First-principles data

1. BST50 in R3m, rhombohedral: PBE (remark: doubtful: it includes the strain energy of another functional's geometry) ΔH_mix relative to BaTiO3 (R3m) and SrTiO3 (R3m) 7.409 meV atom⁻¹